Task: estimate the HSE06 on r2SCAN geometries result for an O atom (bonded to 1 In, 1 Ga and 1 Zn; 2.91 Å from the defect) at an O vacancy (charge 0; the missing O was bonded to 2 In, 1 Ga and 1 Zn; nearest metals In at 1.9 Å, In at 2.2 Å, Ga at 2.4 Å, Zn at 3.0 Å and Zn at 3.4 Å) in a-InGaZnO (In:Ga:Zn = 2:1:3) (remark: such values missed their lab check; a learned potential made the glass; includes a lasting rearrangement of the glass).
Answer: quadrupole coupling C_Q of ¹⁷O -2.07 MHz

Task: estimate the transition-state theory on r2SCAN+rVV10 result for a W self-adatom on W(110) with 25 at.% In in the outermost layer (remark: not checked against measurements; the adatom is metastable, as it's lower once it enters or rearranges the surface; the added element's arrangement is assumed).
Answer: rate per path of hopping in the easiest direction (25 °C) 5e-33 s⁻¹, rate per path of hopping in the easiest direction (100 °C) 5.7e-24 s⁻¹, rate per path of hopping in the easiest direction (250 °C) 1.2e-13 s⁻¹ and rate per path of hopping in the easiest direction (400 °C) 6.5e-08 s⁻¹

Q: What does r2SCAN+rVV10 give for Mn single atom on a free-standing 1H-WS2 monolayer with a single O-for-S substitution in the top S layer (remark: this method missed its lab check)?
A: The binding energy (at its deepest site, against the free atom, positive if bound) is 1.07 eV, the energy relative to the free atom (at the transition state for passing through) is 2.70 eV, the energy relative to bulk Mn (at its deepest site) is 2.39 eV, the energy relative to bulk Mn (at the transition state for passing through) is 6.15 eV, the energy relative to an adatom on the pristine sheet (at its deepest site) is -0.44 eV and the energy relative to an adatom on the pristine sheet (at the transition state for passing through) is 3.32 eV.

Task: estimate the B3LYP-D4/C-PCM result for the first transition state in the aqueous cleavage of the Si-O bond of Si(OH)2(O⁻)-OSiH3 (a cluster model of SiO2 in an alkali) by acid hydrolysis with H3O⁺ (3 further explicit waters, etchant at 1 mol/L, associative path; at this point: Si-O forms).
Answer: Si-O distance (bond to the leaving group) 1.673 Å, magnitude of the imaginary frequency 106 cm-1, Si-O distance (forming bond) 2.219 Å and angle between the forming bond and the bond to the leaving group 178 degrees

Task: estimate the optB88-vdW//rev-vdW-DF2 result for Ti(NH2)F4(a) → TiF4(a) + NH2(a), TiN(100), N/Ti termination (remark: this method puts whole depositions too far uphill).
Answer: reaction energy (each species adsorbed separately) 0.46 eV

Q: What does r2SCAN+rVV10 give for a shorted capacitor of tetragonal (P4mm) BaTiO3 (001) between Pt(001) electrodes (9 cation planes thick, ending in TiO2, fcc Pt strained to fit the film, abrupt single-domain model, polarity named as it started, planes counted from the interface that the polarization points away from) (remark: not checked against measurements; the film lost most of its polarization as it relaxed)?
A: The out-of-plane polar cation-anion offset in cation plane 7 is 0.00 Å, the out-of-plane polar cation-anion offset in cation plane 8 is 0.00 Å and the out-of-plane polar cation-anion offset in cation plane 9 is 0.06 Å.

Q: What does r2SCAN+rVV10 give for orthorhombic HfO2 (space group Pbca, antipolar) (epitaxially strained to the (011) plane of the polar phase at +1% biaxial strain, in its own lowest-energy orientation)?
A: The effective coordination number of Hf is 6.9, the mean bond length of Hf is 2.143 Å, the effective coordination number of O is 3.5 and the mean bond length of O is 2.141 Å.

Task: estimate the HSE06 + one-dimensional multiphonon theory result for the hydrogen-tin pair (H_{i}–Sn_{Ga}) in IGZO (P2/m) (no cation disorder, net spin moment 1 μB in charge state +1 and 0 μB in charge state 0, charge state 0 being a metastable configuration) (remark: one charge is never the lowest (negative U); the pair isn't bound at some charges; one vibration describes it poorly; other routes probably dominate; such values missed their lab check badly, and real capture can be far faster).
Answer: direct multiphonon capture cross-section at 300 K (electron capture at charge +1) 1.1e-16 cm², direct multiphonon capture cross-section at 150 K (electron capture at charge +1) 4.7e-20 cm², direct multiphonon capture cross-section at 450 K (electron capture at charge +1) 1.5e-15 cm², direct multiphonon capture coefficient at 300 K (electron capture at charge +1) 2.5e-09 cm³/s and activation energy of the capture cross-section near 300 K (electron capture at charge +1) 0.21 eV

Q: What does PBEsol (partly with r2SCAN force constants) + T-matrix and Boltzmann transport give for a potassium substitutional on aluminum (KAl) in aluminum nitride (net charge -2 per defect, number density 1 x 10^20/cm^3, scattering by free charge carriers excluded) (remark: the same calculation in r2SCAN missed its lab check on dopants that give free carriers; the defect's scattering is probably a little low)?
A: The mean phonon-defect scattering rate from the force-constant change alone (2 THz) is 2.3 ns⁻¹, the mean phonon-defect scattering rate from the force-constant change alone (3 THz) is 28 ns⁻¹, the mean phonon-defect scattering rate from the force-constant change alone (4 THz) is 320 ns⁻¹, the mean phonon-defect scattering rate from the force-constant change alone (6 THz) is 140 ns⁻¹, the mean phonon-defect scattering rate from the force-constant change alone (8 THz) is 120 ns⁻¹ and the mean phonon-defect scattering rate from the force-constant change alone (12 THz) is 100 ns⁻¹.

Q: What does TASK give for O vacancy near the amorphous Al2O3/amorphous InGaZnO4 interface (d_int = 5.1 Å (in a-Al2O3, from interface #1)) (remark: one site in one model; one charge is only metastable; a nearby site is lower; a lower state of another sort isn't counted; a lower structure may be missing; the same calculation in HSE06 missed its lab check)?
A: The transition level above valence band of amorphous InGaZnO4 (+2/+1) is 2.96 eV and the transition level above valence band of amorphous InGaZnO4 (+2/0) is 2.86 eV.

Task: estimate the r²SCAN result for an O atom (bonded to 1 In and 2 Ga; 3.57 Å from the defect) at interstitial H (charge +1; as a hydroxyl; nearest metals In at 2.7 Å, In at 2.7 Å, In at 2.9 Å, Ga at 2.9 Å and In at 3.0 Å) in amorphous In-Ga-O with In:Ga = 1:1 (remark: such values missed their lab check; a learned potential made the glass).
Answer: quadrupole coupling C_Q of ¹⁷O 5.67 MHz and field-gradient asymmetry η 0.33

Q: What does HSE give for a substitutional Er impurity at the C site in 3C-SiC (F-43m, #216) (chemical potentials referenced to the elemental phases) (remark: the guest's 4f shell is frozen; not checked against measurements)?
A: The formation energy with Fermi level in mid gap is 9.04 eV, the most stable charge with Fermi level in mid gap is 2 e, the formation energy with Fermi level at valence band top (charge +4) is 5.47 eV, the formation energy with Fermi level at valence band top (charge +3) is 5.74 eV and the formation energy with Fermi level at valence band top (charge +2) is 6.82 eV.